| Formula | System | Theory | Remark | Result |
|---|---|---|---|---|
| the reaction Ta(NH2)I5* → Ta(NH)I5* + H* on N-terminated ε-TaN(10-11) | - | optB88-vdW//rev-vdW-DF2 | this method puts whole depositions too far uphill; a pose with a barely broken bond is lower | surface reaction energy ΔE, each adsorbate in its own cell -0.77 eV |
| splitting of surface-bound CH₃CH₂I into surface-bound CH₃CHI and one H adatom on Mo(110) with C6H5C2H5 preadsorbed at an areal density of 1.7 nm⁻² | 1.75 nm² cell, PhEt: ethylbenzene | rev-vdW-DF2 | not checked against measurements; an adsorbed state may be short-lived; the search may have missed a lower arrangement of the layer | surface reaction energy ΔE, each adsorbate in its own cell 1.79 eV |
| elementary step *N₂H₄ → 2 *NH₂ on Ir(211) in the presence of 1.8 preadsorbed CH₂CHCH₂ species per nm² | 1.09 nm² of surface per periodic cell | r2SCAN+rVV10//rev-vdW-DF2 | not checked against measurements | surface reaction energy ΔE, each adsorbate in its own cell -2.58 eV |
| bare m-WO₃(001) surface | etch step *OH + *OH → *O + H2O(g) (H2O forming from OH and a neighbouring OH; once the site has reacted with 2 HCl), simulation cell with a 1.08 nm² cross-section parallel to the surface | rev-vdW-DF2//r2SCAN+rVV10 | not checked against measurements; the initial surface may have a lower form | reaction energy including product desorption 1.18 eV |
| otherwise adsorbate-free β2(2×4) InAs(001) | reaction C2H5* → H* + C2H4(g) (β-hydride elimination; the group's β H atom goes to a surface As atom that is bonded to its site) at a threefold atom at the trench's edge and the dimer atom that it bears (In-C2H5 and bare As), cell cross-section 2.96 nm² parallel to the surface | r2SCAN+rVV10 | not checked against measurements | ΔE_rxn (separated products) 1.13 eV; ΔEr to the adsorbed product state, prior to desorption 0.83 eV; E_des (product) 0.30 eV |
| reaction SiH3CH3* → CH3* + SiH3* on Ni-terminated δ-Ni2Si(100) (axes b < a < c) precovered with 7.6 CH3 per nm² | 1.05 nm² of surface per periodic cell | RPBE//rev-vdW-DF2 | not checked against measurements; the layer rearranges into a higher form than its reference, and a lower one may exist; the search may have missed a lower arrangement of the layer | surface reaction energy ΔE, each adsorbate in its own cell 2.65 eV |
| Ge(110) with every top Ge atom bearing a single H | etch step (*Ge)(*GeH)GeBr2 + Br(g) → (*Ge)GeBr3 + *GeH• (Br• breaking the Ge-Ge chain bond; once the site has reacted with 1 HBr), simulation cell with a 1.36 nm² cross-section parallel to the surface | r2SCAN+rVV10 | not checked against measurements; other bonds change too; without the halogen atom's spin-orbit coupling | E(product) − E(separated reactants) -1.69 eV |
| 4H-SiC(0001) with a single hydrogen atom chemisorbed on each first-layer Si atom | etch step (*C)3Si• + SF4(g) → (*C)3SiF + SF3(g) (the dangling bond taking F from SF4), computational cell spanning 0.98 nm² in the surface plane | rev-vdW-DF2//r2SCAN+rVV10 | not checked against measurements; a structure isn't fully relaxed; on the hexagonally stacked one of this polytype's two terraces | reaction energy from separated reactants to separated products -2.48 eV; energy required to desorb the volatile reaction product 0.21 eV |